compound, symmetry, case, method, remark, result
ScAlTe3, P21/m, -, DFT-LDA, doubtful, hole effective mass m_h* harmonically averaged over directions 0.462 m_e
Mo4Pd, Fmmm, -, PET-OMat-S (machine-learned potential), without LO-TO splitting, top zone-centre optical mode 248 cm^-1
Ba3Al2MoO9, P-3m1, -, r²SCAN, doubtful: two programs disagree under PBEsol, hole effective mass m_h* harmonically averaged over directions 1.333 m_e
CaLaPrZn, I4/mmm, -, HSE, -, magnetic moment per atom 0.58 μB/atom
CaZn7O8, P3m1, "biaxial ε_∥ = +1.5%, (10-10) plane", AM05, -, theoretical smallest direct gap 1.058 eV
Ti3ZnN, P63/mmc, -, rMS-RPBEl, -, density of states within about 0.2 eV of the Fermi energy 0.382 states/eV per atom
Ga4SiO4, I-4, -, GGA-PBEsol, -, formation energy from the elements -1.24 eV per atom
Zn3SSe2, I-4m2, -, PBEsol+D3, -, theoretical band gap 1.57 eV
In3P2As, Pmn21, -, GGA-PBEsol, without LO-TO splitting, top zone-centre optical mode 329 cm^-1
BaMgZn, P4/nmm, -, r²SCAN, -, volume per atom 31.7 Å3/atom
Ba2Sr2ZnAu, P-4m2, -, HISS, -, theoretical band gap 0.00 eV
LaTi2Zn, P4mm, -, HSE, -, Debye temperature from elastic wave velocities 322.5 K